compound  symmetry  system  functional  bulk modulus B_0 [GPa]
UBi2  Pnma  -  PBEsol  67
In3Ga2PSb4  Imm2  -  PET-MAD-S 1.6 (machine-learned potential)  49
MgInGaSiO6  R3  -  MACE-MPA-0 (machine-learned potential)  169
Ge5Si4C  Imm2  -  MACE-MPA-0 (machine-learned potential)  84
1T-TaS2  P-3m1  -  LDA  66
TiNb6In  Amm2  -  MACE-MPA-0 (machine-learned potential)  157
KTiTe2  R3m  fixed KZrTe2 cell  PET-OMat-S (machine-learned potential)  25
W2IrCo2Si4  P3m1  -  PBEsol  217